Simulation summary

We ran transition-state theory on r²SCAN+rVV10 on the etch step (*C)3Si(OH) + HF(g) → (*C)2SiF(OH) + *CH (HF breaking the Si-C back bond) on OH-functionalized (0001) surface of 4H-SiC (one Si–OH bond per top Si atom) (simulation cell of 0.98 nm²) (remark: this method missed its lab check on barriers; on the hexagonally stacked one of this polytype's two terraces) and found that its log10 of the rate of crossing the barrier in s⁻¹ (from the gas at 1 Torr, per free site, 25 °C) is -46.1, its log10 of the rate of crossing the barrier in s⁻¹ (from the gas at 1 Torr, per free site, 250 °C) is -25.4, its log10 of the rate of crossing the barrier in s⁻¹ (from the gas at 1 Torr, per free site, 600 °C) is -14.3, its log10 of the rate constant of crossing the barrier in s⁻¹ (from the adsorbed state, 25 °C) is -44.3, its log10 of the rate constant of crossing the barrier in s⁻¹ (from the adsorbed state, 250 °C) is -19.9 and its log10 of the rate constant of crossing the barrier in s⁻¹ (from the adsorbed state, 600 °C) is -7.0.

When the reaction Al(CH3)3(g) → Al(CH3)2* + CH3* (dissociative adsorption; Al(CH3)2 goes to the As atom and CH3 to the Ga atom) at the two atoms of one dimer (bare Ga and bare As) on clean GaAs(001)-c(4×4)α surface (middle dimer of the dimer group, 1.28 nm² slab cell) is calculated with transition-state theory on RPBE//r²SCAN+rVV10 (remark: r2SCAN+rVV10 missed its lab check on barriers), the log10 of the rate of crossing the barrier in s⁻¹ (from the gas at 1 Torr, per free site, 400 °C) is -1.7, the log10 of the rate of crossing the barrier in s⁻¹ (from the gas at 1 Torr, per free site, 550 °C) is -1.4 and the log10 of the rate of crossing the barrier in s⁻¹ (from the gas at 1 Torr, per free site, 700 °C) is -1.2.